Calculated properties

1. hexagonal Sr3Ir (P6322, #182): TM N(E) within ~0.2 eV of EF 0.577 states/eV per atom
2. orthorhombic ordered Zr0.5Ti0.5NiGe (Pmn21, #31): r2SCAN enthalpy of formation -0.76 eV/atom
3. tetragonal ZrNbMn2 (I41/amd, #141), ferromagnetic (110) planes stacked antiferromagnetically: r2SCAN N(E) within ~0.4 eV of EF 0.814 states/eV per atom, maximum site-projected spin moment 0.000 Bohr magnetons
4. LaRu2Zn2C (P4/mmm): r2SCAN enthalpy of formation -0.35 eV/atom